r²SCAN gives Al2 Cu1 Zr5 in Pbam a L* of 78, an a* (CIELAB colour) of 0.00, a yellowness (b*) of 2 and a CIELAB chroma of 2.
r²SCAN+U+rVV10 gives Cl6 Rb1 Ti1 Tl2 in P-1 a magnetization M of 0.10 μB per atom.
r²SCAN gives As5 P1 Sc6 in C2/m a formation energy per atom of -1.61 eV per atom.
r²SCAN predicts that ScGa2Sn in P4/mmm has an orbital-resolved DOS at E_F for Sc 3d (eV⁻¹ per Sc atom) of 0.60, an orbital-resolved DOS at E_F for Ga 4s (eV⁻¹ per Ga atom) of 0.14, an orbital-resolved DOS at E_F for Ga 4p (eV⁻¹ per Ga atom) of 0.28, an orbital-resolved DOS at E_F for Sn 5s (eV⁻¹ per Sn atom) of 0.062 and an orbital-resolved DOS at E_F for Sn 5p (eV⁻¹ per Sn atom) of 0.30.
r²SCAN predicts that Au2 Ti4 Zn5 in P2/m has a 3d-projected electron count per Ti site in the occupied bands of 3.1, a Ti 3d-band center vs. E_F (occupied states) of -1.52 eV, a 5d-projected electron count per Au site in the occupied bands of 9.6, an Au 5d-band center vs. E_F (occupied states) of -5.46 eV, a 3d-projected electron count per Zn site in the occupied bands of 10 and a Zn 3d-band center vs. E_F (occupied states) of -7.37 eV.
r²SCAN+U+rVV10 shifted to the HSE06 gap predicts that Cl1 F1 V1 in C2/m has a n(0) of 1.76, a high-frequency dielectric constant of 3.10, a refractive index at 589 nm of 1.79, a long-wavelength refractive-index anisotropy of 0.056, a double refraction for 589 nm light of 0.064 and an Abbe number of 43.
r²SCAN+rVV10 predicts that Gd(NO3)(OH)2 in P21 has a maximum integrated spin magnetization within an atomic sphere of 6.89 Bohr magnetons and an altermagnetic stabilisation energy, min E_other − min E_AM of -0.4 meV per magnetic atom.
r²SCAN+rVV10 gives La3 S8 Tl4 Y1 in R-3m a 4d-projected electron count per Y site in the occupied bands of 1.7, a 3p-projected electron count per S site in the occupied bands of 4.7 and a S 3p-band center vs. VBM (occupied states) of -2.18 eV.
r²SCAN gives Ca1 In4 Mg1 S8 in R3m a shear elastic modulus of 16.8 GPa, an elastic modulus (E) of 46.5 GPa, a Poisson's ratio σ of 0.38, a mass per unit volume of 3.92 g/cm³, a B of 66.7 GPa and an elastic anisotropy index Aᵁ of 2.4.
r²SCAN+U predicts that Ba1 Mn2 O5 Y1 in P4/mmm has a mean atoms-in-molecules (AIM) basin volume for Ba of 22.2 Å3, a mean atoms-in-molecules (AIM) basin volume for Y of 12.1 Å3, a mean atoms-in-molecules (AIM) basin volume for Mn of 9.4 Å3 and a mean atoms-in-molecules (AIM) basin volume for O of 12.9 Å3.
r²SCAN predicts that BaPd4Si12 in Im-3 has an atomic volume of 17.7 Å3/atom.
r²SCAN+rVV10 gives C8H10FeO4 in P-1 a C11 of 49.8 GPa, a C12 of 9.6 GPa, a C13 of 9.7 GPa, a C22 of 40.8 GPa, a C23 of 11.0 GPa and a C33 of 27.7 GPa.
r²SCAN+rVV10 predicts that C14H18CuMo4N10O13 in P-1 has a θ_CW of -0.20 K.
r²SCAN+rVV10 shifted to the HSE06 gap predicts that AuInS2 in Pccm has a n(0) of 2.57, a high-frequency dielectric constant of 6.60, a refractive index at 589 nm of 2.76, a long-wavelength refractive-index anisotropy of 0.276, a double refraction for 589 nm light of 0.310 and an energy at which direct absorption first reaches 1 per micrometre of 2.69 eV.
r²SCAN gives C3 Fe3 Ti2 V4 in C2/c a magnetic moment at the Ti site of -0.15 Bohr magnetons.
r²SCAN+rVV10 predicts that Cs1 Cu3 S2 in P-3m1 has an n-type DOS effective mass of 1.2 m₀, a conduction band effective density of states N_c at 300 K of 3.5e+19 per cm³, an energy separation to the next conduction band of 1.67 eV, an effective mass of a hole (m*_h) of 0.92 m₀, a density of states effective mass of holes of 1.5 m₀ and an effective density of states for holes at T = 300 K of 4.8e+19 per cm³.